Simulation summary

At the vdW-DF3-opt2 level, CaGeS<sub>2</sub> [Fd-3m] shows a formation energy of -1.32 eV per atom.
At the rev-vdW-DF2 level, GaSbSe<sub>2</sub>Te [P3m1] shows a formation energy of -0.28 eV per atom.
According to DFT (LDA), cesium telluride (Cs<sub>2</sub>Te<sub>5</sub>) [C2/m] (remark: doubtful: it includes the strain energy of another functional's geometry) has a formation energy of -0.53 eV per atom.
At the DFT-PBEsol level, cesium rubidium gadolinium sulfide (CsRb<sub>3</sub>Gd<sub>4</sub>S<sub>8</sub>) [R-3m] shows a formation energy of -1.90 eV per atom.